DFT results

According to r2SCAN meta-GGA, Ag at the Σ27 (115)[1-10] symmetric tilt grain boundary in fcc Cu (substituting for Cu 1.0 Å from the boundary plane, one solute atom per 1.00 nm²) (remark: this method missed its lab check) has a segregation energy relative to a substitutional site in bulk Cu (negative = favorable segregation) of -0.27 eV.